Simulation summary

We ran rev-vdW-DF2 on a (001)-oriented surface of monoclinic lithium silver fluoride LiAgF4 (P21/c) (4.0 Å thick film) and found that its electron affinity (EA) is 7.04 eV.
We ran revPBE on a (110)-oriented surface of gallium antimonide (GaSb) (13.2 Å thick film) and found that its electron affinity (EA) is 3.95 eV. Measurements on the (110) surface of GaSb (F-43m) find an electron affinity of 4.06 eV (single crystal, (110) face, photoelectric threshold minus gap).